sinoite (Si2N2O), N_O–N_O pair, charge +1, spin 1/2, about Cs symmetry, nucleus: N with 1 N at 1.37 Å and 2 Si at 1.84 Å, part of the defect and with the most spin by HSE06 => site-projected net spin of p character (PAW sphere) 0.331 electrons
bixbyite Y2O3, Bi_Y, charge -3, spin 1/2, on the Y site with 6 O at a mean 2.28 Å, about C1 symmetry, nucleus: O with 3 Y at 2.10 to 2.27 Å, 3.2 Å from the atom with the most spin by HSE06 (remark: this charge is never the stable one) => site-projected net spin of p character (PAW sphere) 0.019 electrons
sapphire (Al2O3), C_Al–Ca_Al pair, charge -1, spin 1/2, about C1 symmetry, nucleus: O with 1 C at 1.35 Å and 2 Al at 1.89 to 2.08 Å, 1.35 Å from the atom with the most spin by HSE06 => site-projected net spin of p character (PAW sphere) 0.042 electrons
monoclinic Ga2O3, Be_Ga–Zr_Ga pair, charge +1, spin 1/2, on the Ga site with 4 O at a mean 1.84 Å and the Ga site with 6 O at a mean 2.00 Å, about C1 symmetry, nucleus: O with 1 Be at 1.60 Å and 2 Ga at 1.83 to 1.94 Å, 2.66 Å from the atom with the most spin by HSE06 => site-projected net spin of p character (PAW sphere) 0.021 electrons
AlN, Li_Al–Li_Al pair, charge -1, spin 1/2, about C1 symmetry, nucleus: N with 4 Al at 1.89 to 1.90 Å, 2.83 Å from the atom with the most spin by HSE06 (remark: the ground state is unsure) => site-projected net spin of p character (PAW sphere) 0.018 electrons
beta-Si3N4, Mg_Si–Ti_Si pair, charge -1, spin 1/2, about C1 symmetry, nucleus: N with 2 Si at 1.74 Å and 1 Mg at 2.02 Å, with the most spin by HSE06 => site-projected net spin of p character (PAW sphere) 0.489 electrons
wurtzite GaN (space group P63mc), interstitial Ru, charge +1, spin 1/2, about Cs symmetry, nucleus: N with 4 Ga at 1.90 to 2.07 Å and 1 Ru at 2.33 Å, 2.33 Å from the atom with the most spin by HSE06 (remark: this charge is never the stable one) => site-projected net spin of p character (PAW sphere) 0.046 electrons
h-BN (space group P63/mmc), B on N's site next to Mg on B's site, at the measured lattice, charge +2, spin 1/2, about Cs symmetry, nucleus: N with 4 B at 1.53 to 1.62 Å, 1.62 Å from the atom with the most spin by HSE06 => site-projected net spin of p character (PAW sphere) 0.010 electrons
MgO (space group Fm-3m), Ga on Mg's site next to a vacancy of O, charge 0, spin 1/2, about C4v symmetry, nucleus: O with 5 Mg at 2.03 to 2.11 Å and 1 Ga at 2.23 Å, 2.23 Å from the atom with the most spin, mean of 4 alike by HSE06 => site-projected net spin of p character (PAW sphere) 0.028 electrons
ferroelectric orthorhombic HfO2, C_O–Y_Hf pair, charge 0, spin 1/2, on the O site with 4 Hf at a mean 2.18 Å, about C1 symmetry, nucleus: O with 1 C at 1.44 Å and 4 Hf at 2.16 to 2.74 Å, 1.44 Å from the atom with the most spin by HSE06 (remark: the electron may be partly the host's own) => site-projected net spin of p character (PAW sphere) 0.073 electrons
wurtzite ZnO (space group P63mc), Cu on Zn's site next to Si on Zn's site, charge +2, spin 1/2, about C1 symmetry, nucleus: O with 1 Cu at 1.89 Å and 3 Zn at 1.96 to 2.01 Å, 1.89 Å from the atom with the most spin by HSE06 => site-projected net spin of p character (PAW sphere) 0.081 electrons
monoclinic ZrO2 (space group P21/c), Ge_Zr–La_Zr pair, charge 0, spin 1/2, about C1 symmetry, nucleus: O with 3 Zr at 2.06 to 2.14 Å, 2.7 Å from the atom with the most spin by HSE06 (remark: a lower, rearranged state exists) => site-projected net spin of p character (PAW sphere) 0.018 electrons